Calculated properties

[DFT-PBEsol] rhombohedral Ba1 Ni3 (#166), uniaxial strain ε = -1% along [0001]: cell volume per atom = 18.5 Å3/atom
[DFT-PBEsol] BaCaPtGa (R3m): cell volume per atom = 31.9 Å3/atom